Computed values

When CoS₂O₈ (P1) is calculated with r²SCAN+U, the hole mass (at 20° from the normal to the ab plane) is 10 m_e and the hole mass (at 8° from b) is 32 m_e. We ran DFT (r2SCAN) on IrGa (C2/m) and found that its colour CIELAB (L*) is 76, its colour CIELAB (a*) is -1, its colour CIELAB (b*) is -1 and its colour CIELAB (C*) is 2. We ran r²SCAN + spin-orbit coupling on Cs2NaIrF6 (Fm-3m) and found that its valence split off energy is 0.75 eV, its valence spin splitting is 0.00 meV, its valence spin splitting coefficient α is 0.00 eV Å, its conduction spin splitting is 0.00 meV and its conduction spin splitting coefficient α is 0.00 eV Å. When CaSc3(BO3)4 (R32) is calculated with DFT (r2SCAN), the bulk modulus is 141 GPa. We ran r²SCAN+rVV10 on Bi₄Pd₄La (I4/m) and found that its field gradient Vzz (La) is -9.54 ×10²¹ V/m², its field gradient's asymmetry (La) is 0.00, its quadrupole coupling size (La) is 47.5 MHz, its highest NQR line (La) is 10.2 MHz, its field gradient Vzz (Pd) is -5.58 ×10²¹ V/m² and its field gradient's asymmetry (Pd) is 0.04. We ran DFT (r2SCAN) on ilmenite NbNaO₃ and found that its electrons per atom (filled shells, Nb 4d) is 2.5, its band centre from the valence band top (filled shells, Nb 4d) is -2.98 eV, its electrons per atom (filled shells, O 2p) is 4.9 and its band centre from the valence band top (filled shells, O 2p) is -1.57 eV. We ran DFT (r2SCAN) on Sc₇PS₅ (Cmcm) and found that its electrons per atom (filled shells, Sc 3d) is 2.0, its band centre from the Fermi level (filled shells, Sc 3d) is -2.94 eV, its electrons per atom (filled shells, P 3p) is 4.1, its band centre from the Fermi level (filled shells, P 3p) is -3.65 eV, its electrons per atom (filled shells, S 3p) is 4.7 and its band centre from the Fermi level (filled shells, S 3p) is -5.50 eV. We ran hybrid DFT (HSE06) on Cr₂O₅P (C2/c) and found that its sizes of the largest moments within atomic spheres (Cr) is 3.07 μB.